hexagonal MnTe(0001) on a rhombohedral RbYS2(0001) substrate by r2SCAN+rVV10 with HSE06 band edges -> valence offset (film less substrate) -0.506 eV, conduction offset (film less substrate) -2.66 eV
Fm-3m Au(100) on Pn-3m SiC2N4(100) by r2SCAN+rVV10 -> shortest distance across 2.19 Å, interface dipole -1.79 eV
orthorhombic AuSn4(110)/yellow TlI(001) interface by r2SCAN+rVV10 -> shortest distance across 3.01 Å, interface dipole 0.0714 eV
hexagonal Zr5Si3(10-10)/cubic ScPtSb(110) interface by r2SCAN+rVV10 (remark: this method failed a lab check: work of separation) -> work of separation 3.00 J/m²
body-centered cubic Na(110)/α-Co2Si(101) interface, fit 2 by r2SCAN+rVV10 -> work of separation 1.59 J/m², shortest distance across 2.76 Å, contact potential -1.96 eV
cubic NaF(100) on a cubic CdSe(110) substrate by r2SCAN+rVV10 with HSE06 band edges -> valence offset (film less substrate) -3.96 eV, conduction offset (film less substrate) 3.49 eV
tetragonal Zr5Te4(110) contact to TiO2(112) (I4_1/amd) by r2SCAN+rVV10 with HSE06 band edges (remark: this method failed a lab check: a barrier's change between two metals on one substrate) -> electron barrier 0.164 eV, hole barrier 3.43 eV
Fm-3m Ni(100) on P4/nmm BiOF(001) by r2SCAN+rVV10 with HSE06 band edges (remark: this method failed a lab check: a barrier's change between two metals on one substrate) -> electron barrier 0.898 eV, hole barrier 3.30 eV
Cm ScAl3N4(010) [wurtzite (11-20)] on R3m MoS2(0001) by r2SCAN+rVV10 with HSE06 band edges -> valence offset (film less substrate) -0.600 eV, conduction offset (film less substrate) 3.03 eV
interface between Tl(0001) and NaCl(001) (rock salt type) by r2SCAN+rVV10 (remark: this method failed a lab check: a work of adhesion's change between two substrates) -> work of separation 0.250 J/m², work of adhesion (at most twice the metal's surface energy) 0.252 J/m², contact angle 118 degrees
In0.5625Al0.4375As/GaAs0.4375Sb0.5625 on InAs(110) by HSE06 + SOC -> electron barrier from the first layer into the second -0.0245 eV, hole barrier from the first layer into the second -0.603 eV, calculated first layer's gap 0.762 eV, calculated second layer's gap 0.135 eV
Sb(0001) on PbF2(111) (fluorite structure) by r2SCAN+rVV10 -> spacing 3.08 Å